DFT results

The Zn_Ni defect in FeCo₂Ni [#123] (dopant: Zn, 12.5%) was studied in PW91, where its D(E) averaged from about 0.4 eV below to about 0.4 eV above E_F equals 0.942 states/eV per atom, its spin polarisation near the Fermi level equals -51.37 %, its net μ_spin per cell equals 50.81 μB and its maximum atom-resolved spin moment equals 2.693 μB.